Computed values

Crystal & System & Method & Remark & Result \\
\hline
Pca2_1 Hf$_{0.5}$Zr$_{0.5}$O$_2$ (001) slab in vacuum (6 cation layers) & polar axis c, Hf and Zr in alternate planes, with 1 × (O replaced by N on the positive face and H⁺ added on the negative face) per 26 Å² cell & HSE06 on r2SCAN+rVV10 geometries & not checked against measurements; rough, as the bare film leaves this phase & energy change ΔE on adding charges to the faces of the bare film by uptake of NH$_3$ and loss of H$_2$O (per pair, negative when favoured) 2.744 eV \\
free-standing (110) slab of cubic (Fm-3m) HfO$_2$ with 8 cation layers & H$_2$O uptake: 2 per 36 Å² per face & PBEsol on r2SCAN+rVV10 geometries & the same calculation in r2SCAN+rVV10 missed its lab check; the film left that phase as it relaxed, and what it became depends on the search; rough, as the bare film leaves this phase & energy of adsorption on the initially bare film, per H$_2$O (negative when energetically favoured) -1.863 eV \\
Pca2_1 ZrO$_2$ (011) slab in vacuum (8 cation layers) & c-axis polarization, per 38 Å² cell: 1 extra F⁻ on the positive side, 1 extra H⁺ on the negative side & one-shot HSE06 on r2SCAN+rVV10 orbitals and geometries & not checked against measurements; rough, as the bare film leaves this phase & reaction energy relative to the bare film per pair of charges added to the surfaces, with uptake of HF (negative if favorable) -1.184 eV \\